Calculated properties

Within PBEsol, Hf3MoTi2N6 [C2/m] is found to have a volume of 10.5 Å³/atom.

LaSc2BiO6 [R32] was studied in PBE, where its volume equals 13.5 Å³/atom.

Within PBEsol, In4GaAsSb4 [R-3m] (under 0.5 GPa pressure) is found to have a volume of 25.4 Å³/atom.

Zn3SSeTe [P3m1] was studied in PBEsol, where its volume equals 23.1 Å³/atom.

Within revTPSS, Ge4C [I-4m2] is found to have a volume of 18.2 Å³/atom.

Within PBEsol, In6P4SbAs [Pm] is found to have a volume of 27.3 Å³/atom.

Ga5AlP6 [Pm] (-3% biaxial strain in the (001) plane) was studied in PET-OMat-S (machine-learned potential), where its volume equals 19.9 Å³/atom.

InGaNAs [R3m] (-2% biaxial strain in the (11-20) plane) was studied in LDA, where its volume equals 18.2 Å³/atom.